First-principles data

compound & case & functional & remark & result \\
\hline
gas-phase oxidative addition Ru(cymene) + CH3OH → RuH(cymene)(CH3O) & cymene: p-cymene & PW6B95-D3(BJ)//ωB97X-D3(BJ) (ωB97X-V for some structures) & the same calculation in ωB97M-V missed its lab check on activation energies & 298 K activation enthalpy for the singlet channel measured from the separated-reactant asymptote -10.2 kJ/mol \\
zircon-type HfSiO$_4$ & Sc replacing Hf, charge +1, spin 1, about C1 symmetry, nucleus: O with 1 Si at 1.65 Å and 2 Hf at 2.18 to 2.28 Å, 4.39 Å from the atom with the most spin & r²SCAN on HSE06 geometries & a lower, rearranged state exists; in a test radical the isotropic part was over 25% off the all-electron value & isotropic ¹⁷O hyperfine constant A$_{iso}$ -21.9 MHz; A$_{dip}$(¹⁷O) (A∥ = A$_{iso}$ + 2A_dip) -19.6 MHz \\
amorphous In-Ga-Zn oxide (In:Ga:Zn = 1:4:1) & Ga atom (bonded to 4 O at 1.81 to 1.89 Å) (the 3rd highest in coupling of 4 such), defect-free, quenched sample 3 & HSE06 on r²SCAN geometries & such values missed their lab check; a learned potential made the glass & nuclear quadrupole coupling constant C_Q of ⁷¹Ga 14.0 MHz \\
wurtzite AlN doped with Zr (6.25% of cation sites), charge-compensated by cation vacancies (2.08% of cation sites) & ε = -1% (biaxial), (0001) film, Al$_{44}$Zr$_3$N$_{48}$ SQS supercell, collective wurtzite-to-wurtzite inversion via the layered-hexagonal geometry & HSE06 on r²SCAN+rVV10 geometries & not checked against measurements & ferroelectric switching barrier 394.0 meV per formula unit \\